Calculated properties

PdAu2F6 [P-1]; r2SCAN+rVV10; electron effective mass me* at 3° to [1−1−1] 0.76 m_0; conduction-band effective mass 25° off the ac-plane normal 3.2 m_0; electron effective mass me* at 23° to [101] 12 m_0
C11H12N2O2 [P-1]; r2SCAN+rVV10; electron effective mass me* at 11° to [011] 29 m_0
Tl2PbGeS4 [P21/c]; r2SCAN+rVV10; effective mass of electrons at an angle of 4° to the crystallographic a axis 0.48 m_0; effective mass of electrons along the crystallographic b axis 0.57 m_0; electron effective mass at 4° from the normal to the ab plane 0.91 m_0
rubidium zirconium molybdenum oxide Rb8ZrMo6O24 [C2/m]; r²SCAN; effective mass of electrons at an angle of 8° to the normal of the (100) plane 3.1 m_0; electron mass 8° off the c-axis 15 m_0; effective mass of electrons along the crystallographic b axis 47 m_0
KTl2Rh3F12 [R-3m]; r²SCAN; effective mass of electrons in the (001) plane 2.7 m_0; electron effective mass along the c axis 28 m_0
titanium vanadium oxide TiVO4 [Pm]; r2SCAN+U; effective mass of electrons along the crystallographic b axis 0.99 m_0; effective electron mass in the a direction 1.7 m_0
NaDySiO4 [Pnma]; r²SCAN; electron effective mass along the c axis 0.51 m_0; effective mass of electrons along the crystallographic b axis 0.52 m_0; effective electron mass in the a direction 0.52 m_0
C14H14N2Na2O5 [Pc]; r2SCAN+rVV10; electron effective mass along the c axis 4.8 m_0; effective mass of electrons along the crystallographic b axis 5.0 m_0; me* (⊥ bc) 35 m_0
BaYON [Pca21]; r²SCAN; effective electron mass in the a direction 0.37 m_0; electron effective mass along the c axis 0.45 m_0; effective mass of electrons along the crystallographic b axis 0.52 m_0
lithium tantalum oxide LiTa3O8 [P21/c]; r²SCAN; effective mass of electrons at an angle of 15° to the crystallographic a axis 2.0 m_0; electron effective mass at 15° from the normal to the ab plane 2.5 m_0; effective mass of electrons along the crystallographic b axis 5.3 m_0
CsFe(SeO4)2 [P-3m1]; r2SCAN+U; effective mass of electrons in the (001) plane 2.0 m_0
C4H16Ga2MnN4S4 [C2/c]; r2SCAN+rVV10; electron mass 3° off the c-axis 6.5 m_0; effective mass of electrons along the crystallographic b axis 7.5 m_0; effective mass of electrons at an angle of 3° to the normal of the (100) plane 8.9 m_0
rubidium ruthenium oxide Rb2RuO4 [Pnma]; r²SCAN; effective electron mass in the a direction 18 m_0
Li3Ni5OF11 [P1]; r2SCAN+U; effective mass of electrons at an angle of 13° to the normal of the (100) plane 25 m_0; electron effective mass at 15° from the b axis 28 m_0
ScNbSi2O8 [I-4m2]; r²SCAN; effective mass of electrons in the (001) plane 2.1 m_0; electron effective mass along the c axis 4.9 m_0
cesium silver indium bromide CsAgInBr6 [C2]; r2SCAN+rVV10; effective mass of electrons along the crystallographic b axis 9.4 m_0; effective mass of electrons at an angle of 3° to the normal of the (100) plane 22 m_0; electron mass 3° off the c-axis 35 m_0
Cm2(CN2)3 [C2/m]; r²SCAN; electron effective mass at 2° from the normal to the ab plane 0.46 m_0; effective mass of electrons along the crystallographic b axis 2.5 m_0; effective mass of electrons at an angle of 2° to the crystallographic a axis 4.5 m_0
indium aluminum vanadium chloride InAlVCl6 [P-31c]; r2SCAN+U+rVV10; effective mass of electrons in the (001) plane 1.8 m_0; electron effective mass along the c axis 0.90 m_0
sodium yttrium platinum oxide Na3Y3PtO8 [R-3m]; r²SCAN; effective mass of electrons in the (001) plane 0.80 m_0; electron effective mass along the c axis 1.2 m_0
cesium potassium cadmium bromide CsK2CdBr5 [I4/mcm]; r2SCAN+rVV10; effective mass of electrons in the (001) plane 0.53 m_0; electron effective mass along the c axis 0.44 m_0
NaBS2 [R-3c]; r²SCAN; effective mass of electrons in the (001) plane 2.1 m_0; electron effective mass along the c axis 3.9 m_0
gallium aluminum nitride Ga2AlN3 [Imm2]; r²SCAN; effective electron mass in the a direction 0.23 m_0; effective mass of electrons along the crystallographic b axis 0.24 m_0; electron effective mass along the c axis 0.24 m_0
YHO [R-3m]; r²SCAN; effective mass of electrons in the (001) plane 0.78 m_0; electron effective mass along the c axis 0.97 m_0
FrZnVP6O18 [P1]; r2SCAN+U; effective electron mass in the a direction 8.4 m_0